partially Br-substituted Ge(110):H (one H per top Ge atom, 6.6 H nm⁻² exchanged for Br) (1.36 nm^2 surface supercell) was studied in r2SCAN+rVV10 (remark: from a provisional projection), where its mean Br-Ge ICOHP (added Br bonded to 1 Ge) equals -5.73 eV and its mean Br-Ge bond order ICOBI (added Br bonded to 1 Ge) equals 0.92.